Computed values

Compound	Symmetry	Case	measured	Functional	Result
CrF3	Pnma, No. 62	-	CrF3 (rhombohedral, R-3c): density = 3.8 g/cm³	r2SCAN+U	mass density 3.79 g/cm^3; energy above the convex hull of competing phases 5 meV/atom
Sc3Ga2	Immm	-	-	r²SCAN	incompressibility 75 GPa
TlSn2Sb	Pmmn, No. 59	(110) slab	-	r2SCAN+rVV10	E_vac − EF 4.29 eV
Cu2CrO5	C2/m, No. 12	-	-	r2SCAN+U	mass density 4.30 g/cm^3
LiCr5As6	Pnnm, No. 58	-	-	r²SCAN	mass density 5.96 g/cm^3; energy above the convex hull of competing phases 22 meV/atom; cohesive energy Ec 3.43 eV atom⁻¹; total DOS at the Fermi energy 0.36 per eV per atom
La2SiO4	P1, No. 1	-	-	r²SCAN	calculated minimum vertical gap between the valence and conduction bands 1.44 eV
BiSbSe3	R3m, No. 160	-	-	r2SCAN+rVV10	mass density 6.69 g/cm^3; energy above the convex hull of competing phases 14 meV/atom; cohesive energy Ec 3.04 eV atom⁻¹
Bi6Sb4Se15	P-3, No. 147	(0001) slab	-	r2SCAN+rVV10	surface energy σ 0.10 J/m^2
Mg3IrO6	R-3, No. 148	-	-	HSE	calculated minimum vertical gap between the valence and conduction bands 2.05 eV
LiMnTaS3	P3m1, No. 156	-	-	r²SCAN	incompressibility 78 GPa
VMnNi2Sb2	F-43m	-	-	r²SCAN	E_f -0.32 eV atom⁻¹
Sc2GaTiO6	Pbcm, No. 57	-	-	r2SCAN+U	E_f -3.30 eV atom⁻¹